First-principles data

Within r²SCAN+rVV10, HfCl4 adsorbed on a full inhibitor layer of 1,2,4-triazole (bound by triazole + OH* → C2H2N3* + H2O; 3.4 per nm²), less one molecule per cell, on amorphous SiO2 with 4.1 OH per nm² (1.45 nm² cell) (remark: one patch of a glass that a learned potential made; the slab has a lower form) is found to have a minimum interatomic distance between Hf of the adsorbed molecule and N of the inhibitor layer of 2.40 Å, a precursor Hf height relative to the top of the undisturbed layer (highest heavy atom) of 0.5 Å and a net Bader charge of the adsorbed molecule of -0.11 e.
Within r²SCAN+rVV10, (cyclopentadienyl)tris(dimethylamido)hafnium adsorbed on a full inhibitor layer of 1,2,4-triazole (bound by triazole → C2H2N3* + ½ H2; 5.4 per nm²) on bare Cu(111) (1.48 nm² cell) is found to have a minimum interatomic distance between Hf of the adsorbed molecule and N of the inhibitor layer of 2.40 Å, a precursor Hf height relative to the top of the undisturbed layer (highest heavy atom) of 2.4 Å and a net Bader charge of the adsorbed molecule of 0.59 e.